| Formula | Symmetry | Functional | E_form [eV per atom] |
|---|---|---|---|
| SrPd4Zn8 | I4/mmm | r²SCAN | -0.43 |